hexagonal ReSSe (#187) | PBE+D3(BJ) (remark: without LO-TO splitting) | maximum zone-center phonon frequency (no LO-TO splitting): 341 cm-1
monoclinic NiSbSe4 (#10), +1.5% biaxial strain parallel to (001) | GGA-PBEsol | length of lattice vector a: 5.209 Å | length of lattice vector b: 3.780 Å | c: 6.427 Å | mass density: 6.514 g/cm³ | avg. NN distance rNN: 2.492 Å | minimum first-shell coordination distance d_min of Ni: 2.432 Å
half-Heusler YPtBi | r²SCAN | mean atomic volume: 25.1 Å3/atom
WSSe, sheet, +0.8% biaxial strain in its plane | PBEsol+SOC (remark: doubtful) | E_vac − E_CBM: 3.48 eV